DFT results

A15 Zr$_{3}$Au, (211)-oriented surface / r²SCAN+rVV10 / surface energy: 2.06 J/m²
hexagonal LiRu$_{6}$P$_{4}$ [P-6m2] / DFT-r2SCAN / volume: 13.4 Å³ per atom
rhombohedral Co$_{3}$AuSb$_{12}$ [R-3] / r²SCAN+rVV10 / calculated band gap: 0.00 eV
tetragonal Mg$_{3}$Ag$_{6}$Zn [P4mm] / DFT-r2SCAN / formation energy: -0.13 eV per atom
monoclinic FeRhS$_{4}$ [P2$_{1}$/c] / DFT-r2SCAN / bulk modulus: 135 GPa
K3MoF6 [Fm-3m] / r²SCAN+U / calculated band gap: 3.57 eV
hexagonal MoRu$_{3}$ [P6$_{3}$/mmc], (10-13)-oriented surface / DFT-r2SCAN / surface energy: 2.85 J/m²
rhombohedral Mg$_{6}$Al$_{7}$ [R-3m] / DFT-r2SCAN / phonon-limited resistivity at 300 K along the best direction in r2SCAN: 8.51 μΩ cm
orthorhombic BaCd$_{2}$O$_{3}$ [Imm2] / evGW0 / calculated band gap: 1.94 eV
monoclinic La$_{4}$GeAsTe$_{2}$ [P2/m] / DFT-r2SCAN / density: 6.13 g/cm³ / energy above competing phases: -3 meV/atom / cohesive energy: 5.09 eV/atom / states at Fermi level: 0.31 per eV per atom
half-Heusler ZrPdSn / r²SCAN+rVV10 with the gap of HSE06, with independent particles / film's extinction coefficient k at 193 nm: 2.62 / film's refractive index n at 193 nm: 1.81
monoclinic Pb(SeO$_{3}$)$_{2}$ [P2$_{1}$/c] / r²SCAN+rVV10 / magnetic moment: 0.00 μB per atom
double perovskite Ba$_{2}$InTaO$_{6}$ / r²SCAN+rVV10 / magnetic moment: 0.00 μB per atom
Cu2ZnSiSe4 [I-42m], temperature: 300 / Boltzmann equation in PET-MAD, on a structure that the potential relaxed and DFT didn't / mean lattice thermal conductivity at 300 K by the Boltzmann equation in a learned potential: 4.74 W/(m K) / lattice thermal conductivity in its best direction at 300 K by the Boltzmann equation in a learned potential: 4.76 W/(m K) / lattice thermal conductivity in its worst direction at 300 K by the Boltzmann equation in a learned potential: 4.71 W/(m K) / ratio of the best direction's lattice thermal conductivity to the worst's at 300 K by the Boltzmann equation in a learned potential: 1.01 / mean lattice thermal conductivity with one isotope of each element at 300 K by the Boltzmann equation in a learned potential: 4.80 W/(m K) / mean width of the phonons, as a share of their frequency, at 300 K by the Boltzmann equation in a learned potential: 2.54 %
gamma-TiCu [P4/nmm] / DFT-r2SCAN / phonon-limited resistivity at 300 K along the best direction in r2SCAN, with any correction for spin-orbit coupling: 16.32 μΩ cm
tetragonal YAu$_{6}$Si$_{2}$ [P4/mmm] / linear response in r²SCAN / electron-phonon coupling λ: 0.54
orthorhombic Fe$_{2}$AlO$_{2}$(BO$_{3}$) [Pbam] / r²SCAN+U / formation energy: -2.36 eV per atom
triclinic Cr$_{8}$O$_{21}$ [P-1] / DFT-r2SCAN / shear modulus: 17 GPa / Young's modulus: 44 GPa
Na3Sr3GaP4 [P63mc], (20-21) surface / r²SCAN+rVV10 (remark: may be polar) / surface energy: 0.78 J/m²
YNiF5 [C2/c] / r²SCAN+U / volume: 14.3 Å³ per atom
spinel Y$_{2}$MgSe$_{4}$ / DFT-r2SCAN / volume: 28.1 Å³ per atom
trigonal Au$_{3}$In$_{2}$ [P-3m1] / DFT-r2SCAN / magnetic moment: 0.00 μB per atom
trigonal PbSi$_{3}$O$_{8}$ [P3$_{2}$21] / DFT-r2SCAN / formation energy: -2.39 eV per atom
orthorhombic Sc$_{3}$AuO [Imma], (112)-oriented surface / DFT-r2SCAN / surface energy: 1.72 J/m²